## Rb4KH5 (R-3m)
HSE results
calculated band gap: 3.98 eV

## Cs<sub>2</sub>La<sub>2</sub>ZnCdSe<sub>6</sub> (Amm2), on the lattice of Cs2La2ZnCdTe6
HSE results
calculated band gap: 2.83 eV

## Sr<sub>3</sub>Zn<sub>2</sub>P<sub>4</sub> (C2/m), on the lattice of Ba3Zn2P4
r²SCAN results
remark: doubtful: the gap is so narrow that the bands may be crossed or inverted
calculated band gap: 0.07 eV

## HgCd<sub>4</sub>SeTe<sub>4</sub> (R3m), -0.75% biaxial strain in the (0001) plane
AK13 results
calculated band gap: 0.97 eV

## TiZr<sub>2</sub>Mo (Fm-3m)
OFR2 results
calculated band gap: 0.00 eV

## Fe<sub>5</sub>Si (Cmmm)
r²SCAN results
calculated band gap: 0.00 eV

## Hg<sub>2</sub>Zn<sub>3</sub>SSe<sub>4</sub> (R3m), +2.4% biaxial strain in the (11-20) plane
vdW-DF-C09 results
calculated band gap: 0.00 eV

## Cd<sub>3</sub>Se<sub>2</sub>Te (Pmm2), on the lattice of Hg3Se2Te
GW (G₀W₀@PBEsol) results
calculated band gap: 0.92 eV